CuO [P4₂/mmc], -1.6% strain applied along the [100] axis by HSE06 → calculated electronic band gap 0.00 eV
Sc₂CuAl [P4/mmm] by PBEsol → volume 17.8 A^3/atom
NbCoGa2 [P4/mmm] by HSE06 → ΔEf -0.29 eV per atom
Mg₂CdZnSe₂S₂ [C2] by r2SCAN → volume 24.1 A^3/atom
Ag3CuIn2 [Pm] by PBEsol → mean density of states in a window of roughly ±0.2 eV centred on EF 0.265 states/eV per atom, Hill-averaged shear modulus GH 33.11 GPa, VRH Young's modulus 89.51 GPa, νH 0.352, polycrystalline longitudinal elastic wave velocity vl 3.841 km/s, transverse sound velocity vt of the polycrystalline aggregate 1.838 km/s
SrLaO₄ [Cm], (100) biaxial strain, ε∥ = +2.25%, ε⊥ = 0 by PBEsol (remark: doubtful: the average over energy may be far from the value at the Fermi level itself, and can even change the other way) → mean density of states in a window of roughly ±0.2 eV centred on EF 1.101 states/eV per atom
Au₂CrO₂ [P3̄m1], biaxial ε∥ = -1%, (0001) plane by HISS → calculated electronic band gap 0.00 eV
BaSnF6 [Fm-3m], +0.8% biaxial strain in the (001) plane by DD-r2SCANH+SOC (remark: doubtful: the k-points may have missed a band edge, or a crossing of bands) → calculated electronic band gap 12.74 eV